Calculated properties

r2SCAN gives a Hg dopant on a Hf site in monoclinic HfO<sub>2</sub> [P2<sub>1</sub>/c] (total magnetic moment 1 μB for q = -3 and 0 μB for q = -4, metastable configuration at q = -3) (remark: one charge is never the lowest (negative U); it has rearranged away from the named sites; such barriers missed their lab check, and real ones can be far lower) a classical barrier to electron trapping by the defect in charge state -3, from configuration-coordinate curves of 0.00 eV and a Marcus activation energy for electron capture by the defect in charge state -3 of 0.01 eV.